{"compound": "substitutional Ni on a Si site at the C54 TiSi2(001)/Si-terminated 3C-SiC(111) coincidence interface", "system": "1 solute atom/0.59 nm², supercell matching 3:7 surface cells, rotation θ = 10.7°, ε(SiC) = 1.6%, 1%, with a < b < c", "method": "DFT-r2SCAN", "remark": "not checked against measurements; an idealized interface, with no sites tried inside the SiC", "bulk-to-free-surface segregation energy of a substitutional solute, bulk TiSi2 to TiSi2 fracture surface (negative ⇒ segregation favoured) [eV]": -2.37}